Computed values

Formula & Symmetry & System & Method & Remark & Result \\
\hline
Mg$_{3}$Ga$_{2}$SnO$_{8}$ & Cm & neutral tin self-interstitial ($\mathrm{Sn_{i}}$), 28-atom host supercell, chemical potentials taken from the elemental phases & r2SCAN & - & formation energy 7.67 eV \\
Sr2AuBiO6 & C2/m & Pb substituting for Sr, 1 in 10 & PET-OMat-S (machine-learned potential) & - & substitution energy E$_{sub}$ 3.91 eV \\
CuBi$_{4}$Te$_{7}$ & P$\bar{3}$m1 & germanium on the bismuth site (GeBi) (site 2 of 2), 1 of 12 replaced & r2SCAN+D3(BJ) & - & D(E) averaged from about 0.4 eV below to about 0.4 eV above E$_{F}$ 0.500 states/eV per atom \\
FeGa & R$\bar{3}$m & silicon on the iron site (SiFe) (site 1 of 3), 1 of 13 replaced & PBEsol & - & D(E) averaged from about 0.4 eV below to about 0.4 eV above E$_{F}$ 0.724 states/eV per atom; spin polarization near the Fermi level -38.51 %; cell spin magnetic moment 19.98 μ_B; maximum local spin moment 1.781 μ_B \\
In$_{5}$Al$_{2}$Sb$_{7}$ & Imm2 & neutral antimony vacancy (VSb) (site 1 of 4), 28-site supercell & r2SCAN & - & calculated ε(lowest unoccupied) − ε(highest occupied) 0.000 eV \\
Fr$_{2}$TaOCl$_{5}$ & I4mm & (100) surface plane, slab thickness = 3.5 Å & HSE06 & - & EA 3.07 eV \\
ZrGa2-type TiAl$_{2}$ & - & - & SOGGA & - & D(E) averaged from about 0.4 eV below to about 0.4 eV above E$_{F}$ 0.494 states/eV per atom \\
Ca$_{2}$NbNi$_{3}$As$_{4}$ & C222 & lead on the arsenic site (PbAs) (site 3 of 3), 1 of 12 replaced & HSE06 & - & D(E) averaged from about 0.4 eV below to about 0.4 eV above E$_{F}$ 0.339 states/eV per atom \\
ZrPdGe & P2$_{1}$/m & (010) surface plane, slab thickness = 3.9 Å & PBEsol & - & ionization potential (IP) 4.50 eV \\
Sr2NiCu & R3m & (11-20) surface, 4.2 Å film & HISS & doubtful: it includes the strain energy of another functional's geometry & γ$_{surf}$ 0.61 J m-2 \\
Mg4RhNi & P4/mmm & (110) surface, 8.8 Å film & HSE06 & doubtful & D(E) averaged from about 0.2 eV below to about 0.2 eV above E$_{F}$ 0.324 states/eV per atom \\
Fr4SbAs5 & Cm & - & PBEsol & - & calculated energy band gap 0.31 eV \\
rhombohedral BiFeO3 & R3c & As substituting for Fe, 1 in 8 & HSEsol & - & calculated maximum bandgap in the neighbourhood of the Fermi energy 1.908 eV; calculated ε(lowest unoccupied) − ε(highest occupied) 1.908 eV; cell spin magnetic moment 5 μ_B; maximum local spin moment 4.060 μ_B \\
Pt$_{2}$Au & P$\bar{3}$m1 & (0001) surface plane, slab thickness = 7.0 Å & PBEsol & - & E$_{vac}$ − E$_{F}$ 6.11 eV \\
MgScZr$_{2}$ & Pmm2 & (110) surface plane, slab thickness = 10.3 Å & LDA & doubtful: it includes the strain energy of another functional's geometry & γ$_{surf}$ 1.45 J m-2 \\
stibnite Sb2S3 & Pnma & Mn substituting for Sb (5-fold site), 1 in 16 & r2SCAN+D3(BJ) & - & a 11.51 Å; b lattice parameter 3.801 Å; unit-cell parameter c 11.18 Å; mean dopant-site bond length (CN = 5) 2.410 Å; relative change in volume per atom -0.541 % \\